With r²SCAN, we obtain for ScAl2N3 in Immm a shear modulus of 179 GPa and a Young's modulus of 432 GPa.